First-principles data

## wurtzite-structure GaN with 8.33% of its cation sites occupied by B, (0001) epitaxial film, 0% biaxial strain, alloy modeled by one Ga$_{44}$B$_{4}$N$_{48}$ SQS
r²SCAN+rVV10 results
remark: not checked against measurements
√(C$_{33}$^D/ρ): 8.32 km/s

## MgO:Be (rock salt, 4 Be_Mg in 16 f.u.), one quasi-random cell, (111) film clamped to the lattice of NbN, space group P1, pseudocubic axes a ≤ b ≤ c
PBEsol results
remark: the same calculation in r2SCAN+rVV10 missed its lab check; the rock-salt cell is probably only metastable; the rock-salt cell is far from its ideal form; for one orientation of the dopants; r2SCAN+rVV10 missed a lab check of how strain shifts anatase's soft mode
soft-mode frequency along the a axis: 638 cm⁻¹
soft-mode frequency (E ∥ b): 173 cm⁻¹
soft-mode frequency along the c axis: 125 cm⁻¹
Δε$_{soft}$/ε$_{ion}$ along a: 0.12
soft-mode fraction of the ionic dielectric constant along b: 0.10
relative contribution of the soft mode to the lattice dielectric constant along c: 0.40

## H-loss step CH$_{3}$CHCH* → CH$_{3}$CCH* + H* on the ScSi(010) slab (Sc/Si-terminated, bulk cell edges c < a < b)
optB88-vdW//rev-vdW-DF2 results
remark: not checked against measurements; the program warned about an electronic state
reaction energy with each species adsorbed separately: 0.28 eV

## 4H-silicon carbide, Al dopant on a Si site neighboring the C self-interstitial, 4H polytype, charge 0, spin 1/2, on the quasi-cubic site of Si, about Cs symmetry, nucleus: Al with 5 C at 1.94 to 2.17 Å, part of the defect, 2.17 Å from the atom with the most spin
PBEsol on HSE06 geometries results
remark: the isotropic part lacks core polarization
a$_{iso}$(²⁷Al): -4.57 MHz
²⁷Al anisotropic hyperfine constant b (A∥ = a + 2b): -0.38 MHz

## IGZO (space group P2/m), Al dopant on a Zn site neighboring a vacancy on the Zn sublattice, cation-ordered phase, lowest-total-energy configuration at each defect charge
HSE06 results
remark: not checked against measurements
relaxation volume of the defect with charge -1, electron chemical potential at the VBM: -7.1 Å^3
ΔV$_{rel}$ (q = -1, E$_{F}$ = E$_{C}$): -10.8 Å^3
biaxial strain coefficient of the formation energy ((001) plane, tensile strain positive) in charge state -1, Fermi energy at the valence-band maximum: -10 meV/%
∂E$_{form}$/∂ε for [100] uniaxial loading with free lateral relaxation, tensile strain positive, charge -1, Fermi energy at the VBM: 5 meV/%

## intermediate in the gas-phase ligand-exchange reaction Ni(CH$_{2}$CHCH$_{2}$)$_{2}$ + BH$_{3}$ → NiH(CH$_{2}$CHCH$_{2}$) + BH$_{2}$CH$_{2}$CHCH$_{2}$, singlet state, old and new bonds both present
ωB97X-D3(BJ) results
entropy relative to the separated reactants at 298 K and 1 bar: -146.4 J/(mol K)
Ni···B separation in the additional bonding contact between the reactants: 2.15 Å
MBO(Ni–B) for the additional bond between reactants 1 and 2: 0.34
Ni···H separation in the additional bonding contact between the reactants: 2.00 Å
MBO(Ni–H) for the additional bond between reactants 1 and 2: 0.13
total Hirshfeld charge of the reactant 1 fragment: 0.25 e

## amorphous In-Ga-Zn-O (In:Ga:Zn = 1:3:2), O atom (bonded to 2 In and 1 Zn; 2.74 Å from the defect) at an O vacancy (charge 0; the missing O was bonded to 1 In, 1 Ga and 1 Zn; nearest metals Zn at 1.7 Å, In at 2.0 Å, Ga at 2.6 Å, Zn at 3.2 Å and Ga at 3.6 Å)
HSE06 on r²SCAN geometries results
remark: such values missed their lab check; a learned potential made the glass
C_Q(¹⁷O): 4.15 MHz

## gas-phase reaction La(OtBu)3 + H2O → La(OH)(OtBu)2 + tBuOH
PBE0-D3(BJ) results
remark: not checked against measurements; the saddle lies below the separated products; the reactants first form a complex; the barrier from the reactants' complex may be much higher
ΔH‡ (298 K), one step, relative to separated reactants: -65.0 kJ mol⁻¹
ΔS^‡ of the elementary step at 298 K and 1 bar, vs. separated reactants: -149 J/(mol K)

## (101) surface of α-cristobalite SiO$_{2}$ with a single-silanol density of 4.9 nm⁻², etch step (*O)3GeF + HCl(g) → (*O)2GeClF + *OH (HCl breaking the Ge-O back bond; Ge in place of the reacting Si atom), A$_{cell}$ = 1.63 nm²
r²SCAN+rVV10 results
remark: this method missed its lab check on barriers
activation barrier relative to the adsorbed reactants: 0.79 eV
ΔE$_{TS}$ vs. isolated reactants: 0.49 eV
ΔE‡_rev: 0.50 eV
effective activation energy E$_{a}$,eff (greatest rise from any state to any later state): 0.79 eV

## gas-phase dissociative ionization e⁻ + ZnEt(SMe) → ZnEt⁺ + SMe + 2 e⁻
ωB97M-V//ωB97X-D3(BJ) results
remark: not checked against measurements
thermochemical threshold at 0 K: 10.30 eV

## water-induced Si–O bond rupture in the HSQ model compound SiH$_{2}$(OSiH$_{3}$)–OSiH$_{3}$ in aqueous media, 3 additional explicit water molecules, pure water, associative mechanism
ωB97M-V/C-PCM//B3LYP-D4 results
remark: this method missed its lab check
complexation free energy at 25 °C (reactant complex minus separated reactants): 32.7 kJ mol⁻¹
G$_{rel}$ of the 1st intermediate (adduct, T = 25 °C, referenced to separated reactants): 47.7 kJ mol⁻¹
TS2 free energy referenced to the free reactants (H-transfer step, T = 25 °C): 82.5 kJ mol⁻¹
Gibbs energy ΔG of the 2nd intermediate (addition complex) relative to the infinitely separated reactants at 25 °C: 83.5 kJ mol⁻¹
G$_{rel}$ of the product complex (25 °C, reference: infinitely separated reactants): 33.3 kJ mol⁻¹

## Ti(NH)Cl$_{3}$* → Ti(HCl)NCl$_{2}$* on N/Ti-terminated TiN(100)
harmonic transition-state theory on RPBE//rev-vdW-DF2 results
remark: a bond is so stretched that an adsorbate may be little more than its pieces
log10 of the reverse rate coefficient in s⁻¹ at 300 °C: 13.1